{"compound": "KNaEuNbO5", "space_group": "P4/nmm, No. 129", "method": "r2SCAN", "net magnetic moment μ [μB per atom]": 0.7}
{"compound": "CuTa2O6", "space_group": "Imm2, No. 44", "method": "N12", "net magnetic moment μ [μB per atom]": 0.1}
{"compound": "Cr2Rh5", "system": "(001) film, about 10 Å thick ({11-23} on the underlying hexagonal axes), with Ni for the outermost Rh", "method": "r2SCAN", "remark": "doubtful", "net magnetic moment μ [μB per atom]": 0.5}
{"compound": "HfZrRuCo", "space_group": "F-43m, No. 216", "method": "r2SCAN+SOC", "net magnetic moment μ [μB per atom]": 0.3}
{"compound": "HfRuFeGa (110) surface", "space_group": "F-43m, No. 216", "system": "8.6 Å film", "method": "PBEsol", "net magnetic moment μ [μB per atom]": 0.3}
{"compound": "Cs2U2HfTiTe10", "space_group": "P2/m, No. 10", "method": "PBEsol", "net magnetic moment μ [μB per atom]": 0.2}
{"compound": "GdTlSe2 (11-20) surface", "space_group": "R-3m, No. 166", "system": "4.1 Å film", "method": "HSE06", "net magnetic moment μ [μB per atom]": 1.8}
{"compound": "CrIrCo2 (001) surface", "space_group": "Cmcm, No. 63", "system": "4.0 Å film", "method": "r2SCAN", "remark": "doubtful", "net magnetic moment μ [μB per atom]": 0.3}
{"compound": "Pt2NiAg (110) surface", "space_group": "P4/mmm, No. 123", "system": "3.9 Å film", "method": "optPBE-vdW", "net magnetic moment μ [μB per atom]": 0.3}
{"compound": "MnNi3 (0001) surface", "space_group": "P63/mmc, No. 194", "system": "4.0 Å film", "method": "r2SCAN", "net magnetic moment μ [μB per atom]": 1.5}
{"compound": "Cr2CuAgSbS6", "space_group": "C2, No. 5", "method": "PBEsol+SOC", "net magnetic moment μ [μB per atom]": 0.5}
{"compound": "NiNbO4 (001) surface", "space_group": "C2/m, No. 12", "system": "18.4 Å film", "method": "PBEsol", "net magnetic moment μ [μB per atom]": 0.1}